CrMo3N4 (space group P-6m2)
functional: GGA-PBE
remark: doubtful; without LO-TO splitting
ω_max(Γ): 603 cm^-1

SnAlAu2 (11-20) (space group P-6m2), thickness t = 8.2 Å
functional: GGA-PBEsol
specific surface energy: 0.89 J m⁻²

ordered NiAs0.5Sb0.5 (space group P-6m2)
functional: GGA-PBEsol
V/N: 15.4 Å³/atom

ordered Hf0.5Zr0.5NI (space group R3m), 2D sheet, 2-layer-thick film
functional: LDA
remark: doubtful
VBM depth below vacuum: 4.91 eV